Computed values

crystal	symmetry	case	functional	remark	result
monoclinic Ag3AuCsP2Rb	Cm	-	HSE06	-	calculated lowest direct bandgap 1.593 eV
orthorhombic LiNaNb2Se6	Pmm2	-	vdW-DF3-opt2	-	V/N 28.0 Å^3/atom
monoclinic Ga2In2SSe3	Pm	-	r2SCAN+D4	-	electron effective mass 0.18 m₀
trigonal BaGe2LaSn2	P-3m1	-	r2SCAN	-	calculated density 6.126 g/cc; average nearest-neighbor distance ⟨d_NN⟩ 2.957 Å; unit cell dimension a 4.518 Å; c-axis length 10.10 Å; average of the 3 shortest interatomic distances from the Sn site 2.771 Å
rhombohedral AlNZr2	R-3m	lattice parameters set to Ti2AlN values	LDA	-	electronic DOS in a window of about ±0.2 eV centered on the Fermi energy 0.293 states/eV per atom; mean Fermi velocity ⟨v_F⟩ 5.091 10⁵ m/s
orthorhombic Nb3Pt4Ta	Fmm2	-	r2SCAN	-	average distance d_avg from Ta to the 12 nearest atoms 2.847 Å
Lu2Si2O7	C2/m	-	r2SCAN+D3(BJ)-ATM	without LO-TO splitting	highest phonon wavenumber at q = 0 (without LO–TO splitting) 1112 cm⁻¹
monoclinic AlIn2Mg2Rh	C2/m	-	HSE06	-	electronic DOS in a window of about ±0.4 eV centered on the Fermi energy 0.296 states/eV per atom; maximum zone-centre vibrational frequency of the computational cell 348.2 cm⁻¹
tetragonal AsCuIn2Te2	I-4m2	-	PBEsol	-	second-order elastic constant C44 30.24 GPa; Hill-averaged Poisson ratio 0.314; polycrystalline longitudinal elastic wave velocity v_l 3.724 km/s; polycrystalline transverse sound velocity 1.940 km/s; Debye characteristic temperature from elastic data 210.1 K
trigonal O6Ru2Sr	P-31m	-4.5% (0001) biaxial strain	PBEsol+DMFT	-	long-time d-shell moment in the paramagnet (maximum over sites) 1.184 μ_B; largest instantaneous d-shell magnetic moment 1.989 μ_B
tetragonal As2CaMgRb2	P-4m2	-	PBEsol	-	lowest zone-centre optic mode frequency (negative when imaginary) 62.77 cm⁻¹
H6O2ICl	R3m	-	PBEsol+D3(BJ)	-	second-order elastic constant C33 8.52 GPa; second-order elastic constant C44 7.66 GPa; maximum zone-centre vibrational frequency of the computational cell 2864 cm⁻¹; Hill-averaged Poisson ratio 0.267
Heusler Co2ScSn	-	+1.5% (001) biaxial strain	HSE06	-	calculated energy band gap 0.00 eV
tetragonal Ga2InZr	I-4m2	-	HSE06	-	lowest zone-centre optic mode frequency (negative when imaginary) 85.96 cm⁻¹
rhombohedral NZnZr2	R-3m	-	LAK	doubtful: it includes the strain energy of another functional's geometry	formation energy from the elements -1.01 eV atom⁻¹
tetragonal AuInSn2	I-4m2	lattice parameters set to AuAg2In values	r2SCAN	-	lowest zone-centre optic mode frequency (negative when imaginary) 80.66 cm⁻¹
rhombohedral BaSrTe2	R3m	-	HSE06	-	calculated energy band gap 2.46 eV
monoclinic BaCaSSe3Sr2	Pm	-	PBEsol	-	static dielectric constant ε_0 14.1
rhombohedral GePb7Sn2	R3m	-	LDA	-	formation energy from the elements 0.26 eV atom⁻¹
trigonal Pt3S8W	P-3m1	-	LDA	doubtful: it relaxed to a cell whose proportions differ from the given one's by over 8%	formation energy from the elements -0.54 eV atom⁻¹
Mg4ZnO5	Immm	-2% biaxial strain in the (010) plane	r2SCAN	-	lattice thermal conductivity at 300 K, averaged over x, y and z 23.57 W m⁻¹ K⁻¹; average lattice thermal conductivity of the isotopically pure crystal at 300 K 24.67 W m⁻¹ K⁻¹
orthorhombic BaMgSe2	Cmcm	lattice parameters set to BaMgS2 values	DD-RSH-CAM	-	calculated lowest direct bandgap 3.175 eV
tetragonal GePbS4	I-4	-	PBEsol	-	V/N 26.1 Å^3/atom
trigonal BaCa2NbO9SrTa	P3m1	-	MACE-MPA-0 (machine-learned potential)	-	maximum zone-centre vibrational frequency of the computational cell 846.9 cm⁻¹
GaAl2N2P	P3m1	-0.75% uniaxial strain along [11-20]	PBEsol	doubtful	directionally averaged bare plasma frequency 2.382 eV
tetragonal BrF3N4Th4	I4mm	-	PET-MAD-S 1.6 (machine-learned potential)	without LO-TO splitting	highest phonon wavenumber at q = 0 (without LO–TO splitting) 701 cm⁻¹
NiSi2P3	Imm2	+3% uniaxial strain along [100]	r2SCAN	-	electronic DOS in a window of about ±0.2 eV centered on the Fermi energy 0.272 states/eV per atom; uniaxial stress (tension positive) 4.109 GPa
Mo3Pd	Pm-3n	-	PBEsol	-	lowest zone-centre optic mode frequency (negative when imaginary) 111.3 cm⁻¹
hexagonal Hf2S	P6_3/mmc	-2.4% (10-10) biaxial strain	r2SCAN	without LO-TO splitting	highest phonon wavenumber at q = 0 (without LO–TO splitting) 336 cm⁻¹
TiV2C2	C2/m	-	PBEsol	doubtful: it relaxed to a cell whose proportions differ from the given one's by over 8%	calculated energy band gap 0.00 eV
tetragonal Al2In3P5	I-4m2	-	r2SCAN	-	compression modulus 77 GPa
rhombohedral FeNaS3	R-3	-	PBEsol	-	compression modulus 40 GPa